N<sub>2</sub>H<sub>4</sub>* dissociation to NH<sub>2</sub>NH* + H* on NH/Ru(10-15) with 8.9 NH species/nm², cell cross-section 1.35 nm^2; rev-vdW-DF2; N-H distance in the transition state (breaking bond): 1.61 Å; magnitude of the transition state's imaginary frequency (rigid slab): 433 cm-1; net Bader charge on the adsorbate in the transition state: -0.20 e; zero-point correction to the forward barrier: -0.22 eV